{"formula": "ThZn₂", "sg": "P6₃/mmc", "xc": "r2SCAN meta-GGA", "density [g/cm³]": 9.32, "cohesive energy [eV/atom]": 3.28, "states at Fermi level [per eV per atom]": 0.46}
{"formula": "Ra₃Pd₂AgHg₃", "sg": "P-62m", "xc": "r2SCAN meta-GGA", "density [g/cm³]": 9.92, "energy above competing phases [meV/atom]": 55, "cohesive energy [eV/atom]": 2.32, "states at Fermi level [per eV per atom]": 0.39}
{"formula": "SrSiF₆", "sg": "Fm-3m", "xc": "r2SCAN meta-GGA", "density [g/cm³]": 2.77, "energy above competing phases [meV/atom]": 42, "cohesive energy [eV/atom]": 5.23}
{"formula": "MnCuAs₂", "sg": "P-3m1", "xc": "r2SCAN meta-GGA", "density [g/cm³]": 6.86, "energy above competing phases [meV/atom]": 38, "cohesive energy [eV/atom]": 3.40, "states at Fermi level [per eV per atom]": 0.35}
{"formula": "TlBiS₂", "sg": "P6₃/mmc", "xc": "r²SCAN+rVV10", "density [g/cm³]": 7.43, "energy above competing phases [meV/atom]": -22, "cohesive energy [eV/atom]": 3.26}
{"formula": "GaRhO3", "sg": "R3m", "xc": "r2SCAN meta-GGA", "density [g/cm³]": 7.02, "energy above competing phases [meV/atom]": 2, "cohesive energy [eV/atom]": 4.85}
{"formula": "TiFe₆Si", "sg": "P4/mmm", "xc": "r2SCAN meta-GGA", "density [g/cm³]": 7.17, "cohesive energy [eV/atom]": 4.84, "states at Fermi level [per eV per atom]": 0.565}
{"formula": "KSH", "sg": "R3m", "xc": "r²SCAN+rVV10", "density [g/cm³]": 1.79, "energy above competing phases [meV/atom]": -171, "cohesive energy [eV/atom]": 3.03, "measured": "KSH (R-3m): density 1.68 g/cm³"}